First-principles data

Q: What does r2SCAN+rVV10 give for the etch step (*O)SiF3 + HCl(g) + NH3(g) → *OH + NH3(g) + SiClF3(g) (HCl breaking the last Si-O back bond, with NH3 as the proton's relay; once the site has reacted with 2 HF) on a-SiO₂ (4.1 OH/nm²) (scission of the 1.60 Å bond at the Si with starting bonds Si-F 1.56, 1.57, 1.57 Å and Si-O 1.60 Å, in-plane cell area 1.45 nm²) (remark: one patch of a glass that a learned potential made; one site of one small amorphous model; the surface is metastable, as it has a lower form)?
A: The change in the cell's outward dipole (after the step, with any gaseous product gone, from the surface before the step) is 0.17 e Å.

Q: What does r2SCAN+rVV10 give for the reaction N-SiH(NMe2)2* + NH2 → N-Si(NMe2)2* + NH3 (hydrogen abstraction by a radical; following N-H* + SiH(NMe2)3 → N-SiH(NMe2)2* + HNMe2; the grafted Si is bonded to one NH of the surface) on NH₂/NH-terminated β-Si₃N₄(0001) (6.0 and 6.0 nm⁻², respectively) (A_cell = 1.50 nm²)?
A: The change in the cell's outward dipole (after the step, with any gaseous product gone, from the surface before the step) is 0.02 e Å.

Task: estimate the r2SCAN+rVV10 result for the etch step (*Si)2(*SiH)Ge(OH) + H2O(g) → (*Si)(*SiH)Ge(OH)2 + *SiH (H2O breaking the Ge-Si back bond) on Si0.5Ge0.5(100)-(2×1), with one H on each dimer atom (at the Ge that starts bonded to O at 1.81, Si at 2.40, Si at 2.42 and Si at 2.46 Å, whose 2.42 Å bond breaks, 1.22 nm² cell) (remark: one random arrangement of the alloy).
Answer: change in the cell's outward dipole (at the transition state, from the surface before the step) 0.20 e Å, Hirshfeld charge of the reacting Si atom (at the transition state) -0.08 e, Hirshfeld charge of the reacting Ge atom (at the transition state) 0.29 e, Hirshfeld charge of the reacting O atom (at the transition state) -0.19 e, Hirshfeld charge of the reacting H atom (at the transition state) 0.04 e and change in the cell's outward dipole (with the products adsorbed, from the surface before the step) 0.04 e Å

Task: estimate the r2SCAN+rVV10 result for the etch step (*Si)2(*SiCl)SiCl + CF2(g) → (*Si)(*SiCl)SiCl-CF2-*Si (CF2 inserting into the Si-Si back bond) on Si(100)-(2×1), with one Cl on each dimer atom (1.18 nm² cell).
Answer: change in the cell's outward dipole (at the transition state, from the surface before the step) 0.07 e Å, Hirshfeld charge of the reacting C atom (at the transition state) 0.10 e and change in the cell's outward dipole (with the products adsorbed, from the surface before the step) -0.03 e Å

Q: What does r2SCAN+rVV10 give for the etch step CH3Cl(g) → CH3 (on 1 O) + Cl (on 2 Zn) (CH3Cl breaking its C-Cl bond) on pristine wurtzite ZnO(10-10) (A_cell = 1.34 nm²)?
A: The change in the cell's outward dipole (with the products adsorbed, from the surface before the step) is -0.02 e Å.

Task: estimate the r2SCAN+rVV10 result for the etch step (*Ge)3GeH + H2O(g) → (*Ge)2GeH(OH) + *GeH (H2O breaking the Ge-Ge back bond) on Ge(111) with a monolayer of H (one on each outermost Ge atom) (A_cell = 1.25 nm²).
Answer: change in the cell's outward dipole (at the transition state, from the surface before the step) 0.10 e Å, Hirshfeld charge of the reacting O atom (at the transition state) -0.20 e, Hirshfeld charge of the reacting H atom (at the transition state) 0.01 e and change in the cell's outward dipole (with the products adsorbed, from the surface before the step) 0.11 e Å

Task: estimate the r2SCAN+rVV10 result for the etch step (*NH)2(*O)Si(OH) + HF(g) → (*NH)(*O)SiF(OH) + *NH2 (HF breaking the Si-N back bond, with a neighbouring group of the surface as the proton's relay) on non-crystalline Si₂N₂O with functional groups at areal densities of 1.7 nm⁻² (NH₂), 3.4 nm⁻² (OH) and 3.4 nm⁻² (NH) (central Si with r(Si–O) = 1.62, 1.66 Å and r(Si–N) = 1.70, 1.73 Å before reaction, scissile bond 1.70 Å, A_cell = 1.18 nm²) (remark: its edge-sharing tetrahedra may be unusually reactive; one patch of a glass that a learned potential made; one site of one small amorphous model; the surface is metastable, as it has a lower form).
Answer: change in the cell's outward dipole (with the products adsorbed, from the surface before the step) -0.07 e Å

Q: What does r2SCAN+rVV10 give for the reaction H2O(g) + H* → OH* + H2(g) (exchange with a surface group; the molecule's H atom bonds to the surface group's H atom, and the rest of the molecule stays on the surface) at a surface Ga atom on otherwise clean GaN(11-20) (1.14 nm² cell)?
A: The change in the cell's outward dipole (at the transition state, from the surface before the step) is 0.21 e Å and the change in the cell's outward dipole (after the step, with any gaseous product gone, from the surface before the step) is -0.15 e Å.